First-principles data

- cubic Li1 Lu2 Pt1 (110) in Fm-3m, No. 225, 9.6-Å-thick slab: r2SCAN meta-GGA E_vac − EF 3.3 eV
- InAlO3 in P63/mmc: DFT-LDA calculated energy gap 2.2 eV
- CdZnSeTe in R3m, (11-20) surface, 8.8 Å film: DFT (PBE) calculated minimum vertical band gap 1.442 eV
- orthorhombic Mg1 S4 Zn3 in Pmm2, No. 25, substitutional P on the S site (next to 2 Mg and 2 Zn), 25% P doping, +3% biaxial strain in the (001) plane: DFT-LDA (remark: doubtful) total spin moment per cell 0.001 Bohr magnetons, maximum spin magnetic moment on a single atom 0.000 Bohr magnetons
- α-PbO in P4/nmm, No. 129, substitutional Ga on the Pb site, 1 out of 16: rev-vdW-DF2 ΔE_sub 0.2 eV
- rhombohedral Al2 Ga1 In1 O6 in R3, No. 146, substitutional Si on the Al site (site 2 of 2), 1 out of 8: DFT (PBEsol) ΔE_sub 2.8 eV
- tetragonal C1 Si4 (100) in I-4m2, No. 119, 7.0-Å-thick slab: r2SCAN meta-GGA (remark: doubtful: the cells may differ in a second way, such as a distortion that only some of them made, so their differences needn't come from the stated change) E_vac − EF 4.9 eV
- trigonal Ga2 N1 P1 (11-20) in P3m1, No. 156, 7.0-Å-thick slab: r2SCAN meta-GGA (remark: doubtful: it includes the strain energy of another functional's geometry) surface energy per unit area 0.4 J m⁻²